r2SCAN+rVV10 gives the reaction Y-O-H* + ZrCl4 → Y-O-ZrCl3* + HCl (next cycle's ligand exchange; following O-H* + YCp3 → O-Y(C5H5)2* + CpH and then O-Y(C5H5)2* + H2O → O-Y(C5H5)(OH)* + CpH and then O-Y(C5H5)(OH)* + H2O → O-Y(OH)2* + CpH; the grafted Y is bonded to three O and one OH of the surface) on α-cristobalite SiO₂(101) slab with 4.9 single Si–OH groups per square nanometer of surface (1.63 nm² cell) (remark: this method missed its lab check on barriers; a surface group had already gained or lost an atom, unlike in the equation; the starting fragment isn't quite the equation's) an activation energy E_a measured from the adsorbed state of 1.22 eV, a TS energy relative to isolated reactants of -1.33 eV, a reverse barrier from the adsorbed products of 0.03 eV and an overall activation energy (maximum energy increase from any state to any later state, including desorption) of 1.83 eV.